PBEsol on HSE06 geometries predicts that the model's 16 Hf atoms bonded to six O in the amorphous HfO2 in a stack of (001)Ge/HfO2 structure (remark: atoms' shifts narrowly missed their lab check; one small model of the interface; the frozen core made Hf's shifts 21% too large in test molecules) has a mean initial-state Hf 4f BE shift vs. the mean line inside the a-HfO2 of 0.01 eV, a lowest initial-state Hf 4f BE shift with respect to the average line position inside the a-HfO2 of -0.52 eV and a highest initial-state contribution to the hafnium 4f binding-energy shift relative to the mean line inside the a-HfO2 of 0.55 eV.
PBEsol on HSE06 geometries gives the model's 22 Hf atoms bonded to seven O in the amorphous HfO2 in a stack of a-HfO2/a-Al2O3 stack (remark: atoms' shifts narrowly missed their lab check; one small model of the interface; the frozen core made Hf's shifts 21% too large in test molecules) a mean initial-state Hf 4f BE shift vs. the mean line inside the a-HfO2 of 0.18 eV, a lowest initial-state Hf 4f BE shift with respect to the average line position inside the a-HfO2 of -0.38 eV and a highest initial-state contribution to the hafnium 4f binding-energy shift relative to the mean line inside the a-HfO2 of 0.96 eV.
PBEsol on HSE06 geometries gives the model's 2 Hf atoms bonded to five O in the amorphous HfO2 in a stack of HfO2 on GaAs(110) (remark: atoms' shifts narrowly missed their lab check; one small model of the interface; the frozen core made Hf's shifts 21% too large in test molecules) a mean initial-state Hf 4f BE shift vs. the mean line inside the a-HfO2 of -0.31 eV, a lowest initial-state Hf 4f BE shift with respect to the average line position inside the a-HfO2 of -0.65 eV and a highest initial-state contribution to the hafnium 4f binding-energy shift relative to the mean line inside the a-HfO2 of 0.04 eV.
PBEsol on r2SCAN geometries gives the model's 4 Hf atoms bonded to five O and one N in the amorphous HfO2 in a stack of amorphous HfO2 and amorphous SiO2 between TiN(001) electrodes with 1.7 more O per nm² (remark: atoms' shifts narrowly missed their lab check; one small model of the interface; the shift's zero is unsure by a few tenths of an eV; the frozen core made Hf's shifts 21% too large in test molecules) an average initial-state Hf 4f chemical shift referenced to the mean peak position in amorphous HfO2 between 3 and 5.5 Å from the metal of -0.43 eV, a minimum initial-state ΔE_B(Hf 4f) relative to the mean E_B at 3–5.5 Å from the metal in amorphous HfO2 of -0.58 eV and a highest Hf 4f binding energy shift in the initial-state approximation, relative to the average binding energy in amorphous HfO2 at 3–5.5 Å from the metal of -0.06 eV.
PBEsol on r2SCAN geometries gives the model's 2 Hf atoms bonded to eight O in the monoclinic HfO2(010) in a stack of O-enriched TiN(001)/monoclinic HfO2(010)/TiN(001) heterostructure (O excess of 3.7 nm⁻²) (remark: atoms' shifts narrowly missed their lab check; one small model of the interface; the shift's zero is unsure by a few tenths of an eV; the frozen core made Hf's shifts 21% too large in test molecules) a mean Hf 4f binding energy shift in the initial-state approximation with respect to the average line position in monoclinic HfO2(010) at 3 to 5.5 Å from the metal of 0.43 eV, a lowest initial-state Hf 4f XPS chemical shift, referenced to the average peak position in monoclinic HfO2(010) between 3 and 5.5 Å from the metal of 0.43 eV and a highest initial-state ΔE_B(Hf 4f) relative to the mean E_B between 3 and 5.5 Å from the metal in monoclinic HfO2(010) of 0.43 eV.
PBEsol on r2SCAN geometries gives the model's 2 Hf atoms bonded to six O and one Al in the monoclinic HfO2(001) in a stack of monoclinic HfO2(001) between Ti3AlC(001) electrodes (remark: atoms' shifts narrowly missed their lab check; one small model of the interface; the stack's own moments are left out; the shift's zero is unsure by a few tenths of an eV; the frozen core made Hf's shifts 21% too large in test molecules) a mean Hf 4f binding energy shift in the initial-state approximation with respect to the average line position in monoclinic HfO2(001) at 3 to 5.5 Å from the metal of -0.09 eV, a lowest initial-state Hf 4f XPS chemical shift, referenced to the average peak position in monoclinic HfO2(001) between 3 and 5.5 Å from the metal of -0.16 eV and a highest initial-state ΔE_B(Hf 4f) relative to the mean E_B between 3 and 5.5 Å from the metal in monoclinic HfO2(001) of -0.03 eV.
PBEsol on r2SCAN geometries gives the model's 6 Hf atoms bonded to five O and one C in the monoclinic HfO2(001) in a stack of monoclinic HfO2(001) slab confined between the (001) faces of two TaC electrodes (remark: atoms' shifts narrowly missed their lab check; one small model of the interface; the shift's zero is unsure by a few tenths of an eV; the frozen core made Hf's shifts 21% too large in test molecules) a mean Hf 4f binding energy shift in the initial-state approximation with respect to the average line position in monoclinic HfO2(001) at 3 to 5.5 Å from the metal of -0.23 eV, a lowest initial-state Hf 4f XPS chemical shift, referenced to the average peak position in monoclinic HfO2(001) between 3 and 5.5 Å from the metal of -0.45 eV and a highest initial-state ΔE_B(Hf 4f) relative to the mean E_B between 3 and 5.5 Å from the metal in monoclinic HfO2(001) of -0.09 eV.
PBEsol on r2SCAN geometries gives the model's 14 Hf atoms bonded to six O in the monoclinic HfO2(001) in a stack of monoclinic HfO2(001) slab confined between the (001) faces of two TaN electrodes (remark: atoms' shifts narrowly missed their lab check; one small model of the interface; the stack has a lower, rebuilt form; the shift's zero is unsure by a few tenths of an eV; the frozen core made Hf's shifts 21% too large in test molecules) a mean Hf 4f binding energy shift in the initial-state approximation with respect to the average line position in monoclinic HfO2(001) at 3 to 5.5 Å from the metal of -0.12 eV, a lowest initial-state Hf 4f XPS chemical shift, referenced to the average peak position in monoclinic HfO2(001) between 3 and 5.5 Å from the metal of -0.93 eV and a highest initial-state ΔE_B(Hf 4f) relative to the mean E_B between 3 and 5.5 Å from the metal in monoclinic HfO2(001) of 0.59 eV.